r2SCAN ΔSCF on r2SCAN+rVV10 geometries gives a surface Ta atom (bonded to 5 N, and to Cl of the adsorbate; 0.5 Å below the adsorbate-free surface's top heavy atom; one of 4 alike) beside reacted GeCl4 (split into Cl2Ge (on Ta) and 2 × Cl (on Ta)) on TaN(100) (cubic, clean, distorted) (coverage 0.65 per nm²) (remark: its lab check passed, but had no case like this; the thin slab distorts; the surface is metastable, as it has a lower form; the slab is probably too thin, so it may be 0.4 eV off; other products may be lower) a binding energy offset of the tantalum 4f7/2 photoemission peak from the substrate's own peak of 0.07 eV, a Ta 4f7/2 XPS shift due to initial-state effects, measured from the substrate's own peak of -0.03 eV and a Ta 4f7/2 core-level shift from the substrate line (final-state part only) of 0.10 eV.